| Crystal | Symmetry | Case | Theory | Remark | Result |
|---|---|---|---|---|---|
| GaO (gallium monoxide) | #139 | - | optB88-vdW | - | volume per atom 14.4 Å^3/atom |
| AgNaCdSiS4 | I-4 | on the lattice of AgCuCdSiS4 | r²SCAN | without LO-TO splitting | highest optical phonon frequency at Γ 547 cm⁻¹ |
| Zr2N | #162 | with the lattice vectors of Zr2O | GGA-PBEsol | - | density of states N(E) averaged over approximately EF ± 0.2 eV 0.879 states/eV per atom |
| V3AuCu | #107 | - | r²SCAN+SOC | - | density of states N(E) averaged over approximately EF ± 0.2 eV 0.771 states/eV per atom |
| Zr4TiVN6 | #156 | - | r²SCAN-L | doubtful: it includes the strain energy of another functional's geometry | formation energy -1.70 eV per atom |
| Ta4Nb4MnFe | Cmmm | - | GGA-PBEsol | doubtful: it relaxed to a cell whose proportions differ from the given one's by over 8% | B0 211 GPa |
| Ti5Cr | #65 | - | DFT-LDA | - | density of states N(E) averaged over approximately EF ± 0.2 eV 1.327 states/eV per atom |
| KRbAl2Se4 | #6 | with the lattice vectors of KRbAl2S4 | GGA-PBEsol | - | lowest Γ-point phonon frequency excluding acoustic modes (imaginary reported as negative) 34.62 cm⁻¹; average high-frequency dielectric constant 4.115; mean long-wavelength refractive index 2.029 |
| Al2GeO5 | #63 | - | HSE06+BSE | - | refractive index n at 589 nm with electron-hole interaction 1.870 |
| TaV2N3 | #155 | - | MS-B86bl | - | volume per atom 9.4 Å^3/atom |
| Ta4W | #166 | -4.5% uniaxial strain parallel to [11-20] | r²SCAN | - | lowest Γ-point phonon frequency excluding acoustic modes (imaginary reported as negative) 127.3 cm⁻¹ |
| Ca3Hg2Ga | #123 | - | MACE-MPA-0 (machine-learned potential) | - | volume per atom 26.6 Å^3/atom |
| Ca2Ag3Ga | #8 | - | r²SCAN | - | average distance from the Ag site to its first coordination shell 3.061 Å |
| Nb2Pt | I4/mcm | - | HSE | without LO-TO splitting | highest optical phonon frequency at Γ 275 cm⁻¹ |
| Mg3Zn5O8 | #156 | - | r²SCAN+rVV10 | - | volume per atom 11.7 Å^3/atom |
| Heusler TiFe2Sn | Fm-3m | +5.4% shear strain between [001] and [110] | GGA-PBEsol | - | lowest Γ-point phonon frequency excluding acoustic modes (imaginary reported as negative) 227.7 cm⁻¹ |
| In2Sb2S3Se3 | R3m | +2% biaxial strain in the (0001) plane | rVV10 | - | E(ε) − E(0) 5.963 meV/atom; mean in-plane normal stress in the tension-positive convention 1.813 GPa |
| SrMgAg | P4/nmm | - | HISS | - | density of states N(E) averaged over approximately EF ± 0.2 eV 0.639 states/eV per atom |
| Fe3CuNi2Ge2 | Fmmm | - | HSE | doubtful | formation energy -0.13 eV per atom |
| BaLi4As2 | #166 | - | PET-OMat-S (machine-learned potential) | - | arithmetic mean of the Voigt and Reuss shear moduli 28.58 GPa; Young's modulus (Voigt–Reuss–Hill average) 66.98 GPa; elastic modulus C11 79.26 GPa; elastic modulus C12 15.05 GPa; elastic modulus C13 9.37 GPa; elastic modulus C33 80.03 GPa |
| SrThBr6 | R-3 | +2% biaxial strain in the (0001) plane | optB88-vdW | - | theoretical minimum direct band gap 3.900 eV |
| Al2In | C2/m | - | optPBE-vdW | - | theoretical band gap 0.00 eV |
| Au3Ga2B | #25 | - | HSE | - | volume per atom 16.3 Å^3/atom |
| SnSi2 | #74 | biaxial ε∥ = -1.5%, (001) plane | MS-B86bl | - | density of states N(E) averaged over approximately EF ± 0.2 eV 0.121 states/eV per atom |